Computed values

| Formula | Symmetry | Case | Theory | Result |
|---|---|---|---|---|
| Ru2IrNi2Al5 | P4mm, tetragonal | ε = +3% along [100], all other strain components zero | r²SCAN | calculated band gap 0.0 eV |
| MgAg2Te2 | P-3m1 | - | DFT-LDA | mean electron effective mass 0.18 m_e |
| Sc2TiNbGe2 | P-4m2, tetragonal | - | r²SCAN | formation energy -0.8 eV/atom |
| LaRu2Ga3 | P6/mmm, hexagonal | - | DFT-LDA | volume 17 Å³/atom |